DFT results

Crystal & Symmetry & Functional & Result \\
\hline
Ag$_5$ZnGa & P4/mmm & DFT-r2SCAN & resistivity times mean free path along worst axis 10.9 ×10⁻¹⁶ Ω m² \\
YPt$_5$ & Cmmm & DFT-r2SCAN & interband ε2 (0.5 eV) 86; interband ε2 (0.75 eV) 57; interband ε2 (1 eV) 48; interband ε2 (1.25 eV) 32; interband ε2 (1.5 eV) 26; interband ε2 (2 eV) 23 \\
CaYPdPt & F-43m & DFT-r2SCAN & elastic constant (C11) 136 GPa; elastic constant (C12) 67.8 GPa; elastic constant (C44) 35.1 GPa \\
C8H7KO2Se & P21/c & DFT-HSE06 & theoretical band gap 3.88 eV \\
Ca$_6$Mg$_2$Ir & Fm-3m & DFT-r2SCAN & permittivity at 633 nm (ε1) -8.0; permittivity at 633 nm (ε2) 5.5 \\
Cs$_2$H$_3$AsSeO$_8$ & P-1 & DFT-r2SCAN & distance to the next valence band 0.00 eV \\
Rb$_3$Pd$_2$O$_6$ & R-3 & DFT-r2SCAN & magnetisation 0.060 T; spin polarisation at Fermi level -99 % \\
Ti$_2$Cr$_3$Si & P6$_3$/mmc & DFT-r2SCAN & mean Bader charge (Ti) 1.26 e; mean Bader charge (Cr) -0.41 e; mean Bader charge (Si) -1.29 e \\
Y$_2$PdPt$_4$Si$_3$ & P-4m2 & DFT-r2SCAN & formation energy -1.05 eV/atom \\
Ca2Sc2Si2O & I4/mmm & DFT-r2SCAN & electrons per atom (filled shells, Sc 3d) 1.7; band centre from the Fermi level (filled shells, Sc 3d) -3.05 eV; electrons per atom (filled shells, Si 3p) 3.9; band centre from the Fermi level (filled shells, Si 3p) -1.87 eV; electrons per atom (filled shells, O 2p) 5.0; band centre from the Fermi level (filled shells, O 2p) -6.10 eV \\
Cu$_3$PO$_4$ & I-42m & DFT-r2SCAN & mean Bader charge (Cu) 0.73 e; mean Bader charge (P) 3.84 e; mean Bader charge (O) -1.51 e \\
RbKSe$_2$ & P-62m & r²SCAN+rVV10 & theoretical band gap 1.03 eV \\